Computed values

Crystal; Space group; System; Functional; Remark; Result
monoclinic Hg2P3Cl; C2/c, monoclinic; +1.6% uniaxial strain parallel to [100]; PET-OMAD-S (machine-learned potential); -; "strain energy 0.767 meV per atom; uniaxial stress σ (positive in tension) 0.722 GPa"
hexagonal Ta3Te4; P63/m, hexagonal; -; rSCAN; doubtful: it includes the strain energy of another functional's geometry; E_form -0.34 eV/atom
tetragonal ZrPbS; P4/nmm, tetragonal; -; DFT-PBE; -; volume 22.6 Å³ per atom
CuZn3O4; P3m1; -; DFT-PBEsol; -; volume 11.7 Å³ per atom